Simulation summary

* Ba2PdAu4Sn3 (P-4m2, No. 115): DFT-r2SCAN ΔHf -0.60 eV per atom
* Sc6Pd5Si (Cmmm, No. 65): DFT-r2SCAN ΔHf -0.87 eV per atom
* Sc2AgAu2 (P4/mbm): DFT-r2SCAN ΔHf -0.67 eV per atom
* Rb3YSc2Se6 (C2/m, No. 12): r²SCAN+rVV10 ΔHf -1.92 eV per atom
* CsCaZnF6 (C2/m, No. 12): DFT-r2SCAN ΔHf -2.96 eV per atom
* Cu2TiSe3 (C2/m, No. 12): DFT-r2SCAN ΔHf -0.76 eV per atom
* VMoO2 (Pc, No. 7): r²SCAN+U ΔHf -1.73 eV per atom
* Ca5Cu4 (P2_1/c, No. 14): DFT-r2SCAN ΔHf -0.06 eV per atom
* Co21B6Sb2 (Fm-3m, No. 225): DFT-r2SCAN ΔHf -0.08 eV per atom
* KYTi2O6 (C2/c, No. 15): DFT-r2SCAN ΔHf -3.30 eV per atom
* C9H16BNS (Cc): r²SCAN+rVV10 ΔHf -0.12 eV per atom
* P (Amm2, No. 38): r²SCAN+rVV10 ΔHf 0.06 eV per atom [experiment: P (red, triclinic): formation enthalpy -17.6 kJ/mol (298 K)]
* TlSrMnCl6 (P-3, No. 147): r²SCAN+U+rVV10 ΔHf -1.74 eV per atom
* C7H5N3O (P2_1/c, No. 14): r²SCAN+rVV10 ΔHf 0.06 eV per atom
* Ba6Sr2Ag (P-6m2, No. 187): DFT-r2SCAN ΔHf -0.03 eV per atom
* Mg14CoCrO16 (Pmmm): r²SCAN+U ΔHf -2.85 eV per atom